Ca$_{4}$Au [Fdd2, no. 43] by r2SCAN -> resistivity times mean free path along worst axis 27.7 ×10⁻¹⁶ Ω m²
LaYPd4 [Cmcm] by r2SCAN -> resistivity times mean free path along worst axis 40.8 ×10⁻¹⁶ Ω m²
VRu$_{2}$Be [P4/mmm, no. 123] by r2SCAN -> resistivity times mean free path along worst axis 14.0 ×10⁻¹⁶ Ω m²
YPdAl3 [Pnma] by r2SCAN -> resistivity times mean free path along worst axis 52.7 ×10⁻¹⁶ Ω m²
Ni$_{14}$GaP [P4/mmm, no. 123] by r2SCAN -> resistivity times mean free path along worst axis 12.4 ×10⁻¹⁶ Ω m², spin polarisation of current 44 %
Ni2AgZn9 [P4/mmm] by r2SCAN -> resistivity times mean free path along worst axis 9.70 ×10⁻¹⁶ Ω m²
Mn$_{3}$ZnGa$_{2}$ [P4/mmm, no. 123] by r2SCAN -> resistivity times mean free path along worst axis 17.2 ×10⁻¹⁶ Ω m², spin polarisation of current 21 %
Th$_{2}$Pt$_{4}$BeSi$_{3}$ [P-4m2, no. 115] by r2SCAN -> resistivity times mean free path along worst axis 32.3 ×10⁻¹⁶ Ω m²
NiCu$_{3}$ [Cmmm, no. 65] by r2SCAN -> resistivity times mean free path along worst axis 9.23 ×10⁻¹⁶ Ω m², spin polarisation of current 21 %
Y$_{3}$Ag$_{4}$Ga$_{4}$ [Immm, no. 71] by r2SCAN -> resistivity times mean free path along worst axis 43.7 ×10⁻¹⁶ Ω m²
Ca$_{3}$Cu$_{2}$Al$_{9}$ [Immm, no. 71] by r2SCAN -> resistivity times mean free path along worst axis 24.8 ×10⁻¹⁶ Ω m²
SrFe$_{2}$C$_{2}$ [I4/mmm, no. 139] by r2SCAN -> resistivity times mean free path along worst axis 115 ×10⁻¹⁶ Ω m²
NiVTe$_{2}$ [Pmna, no. 53] by r2SCAN+rVV10 -> resistivity times mean free path along worst axis 221 ×10⁻¹⁶ Ω m²
BaSrCu [Pm] by r2SCAN+rVV10 -> resistivity times mean free path along worst axis 65.0 ×10⁻¹⁶ Ω m², spin polarisation of current 20 %
Rb$_{6}$HgO$_{2}$ [P-31m, no. 162] by r2SCAN+rVV10 -> resistivity times mean free path along worst axis 130 ×10⁻¹⁶ Ω m²
Pd$_{3}$Se [Cmcm, no. 63] by r2SCAN -> resistivity times mean free path along worst axis 40.2 ×10⁻¹⁶ Ω m²